Simulation summary

crystal & symmetry & case & theory & remark & result & measured \\
\hline
hcp Sc & - & at 4 GPa & PBEsol & - & density of states within about 0.2 eV of the Fermi level 1.789 states/eV per atom; mean Fermi velocity 2.650 10⁵ m/s; shear modulus (Hill average) 38.32 GPa; Young's modulus (Hill average) 97.31 GPa; elastic constant C11 125.9 GPa; elastic constant C12 49.66 GPa & Sc (P63/mmc) at ambient pressure: shear modulus = 29.4 GPa (298 K), Young's modulus = 75.2 GPa (298 K); Sc (hcp, P63/mmc) at ambient pressure: C12 = 39.7 GPa (300 K); Sc (α, hcp, P63/mmc) at ambient pressure: C11 = 99.3 GPa (300 K) \\
δ-WN & P-6m2 & using the WC cell parameters & LDA & - & density of states within about 0.2 eV of the Fermi level 0.483 states/eV per atom; mean Fermi velocity 7.239 10⁵ m/s & - \\
Mo3NbN4 & P4/mmm & - & r²SCAN & - & density of states within about 0.2 eV of the Fermi level 0.681 states/eV per atom & - \\
theta-TaN & P-6m2 & - & SCAN & - & density of states within about 0.2 eV of the Fermi level 0.030 states/eV per atom & - \\
NiAs-type SnCu & - & (0001) biaxial strain, ε = -1.2% & PBE & - & density of states within about 0.2 eV of the Fermi level 0.336 states/eV per atom; mean Fermi velocity 10.99 10⁵ m/s; energy relative to the unstrained cell 3.065 meV/atom; mean in-plane stress, positive in tension -1.936 GPa & - \\
TaMo3 & P4/mmm & - & PBEsol & doubtful & density of states within about 0.2 eV of the Fermi level 0.512 states/eV per atom; mean Fermi velocity 6.815 10⁵ m/s & - \\
TaNbMo & P3m1 & - & AM05 & - & density of states within about 0.2 eV of the Fermi level 0.904 states/eV per atom & - \\
TaAl & P-3m1 & - & PBE+SOC & - & density of states within about 0.2 eV of the Fermi level 0.605 states/eV per atom; mean Fermi velocity 4.038 10⁵ m/s & - \\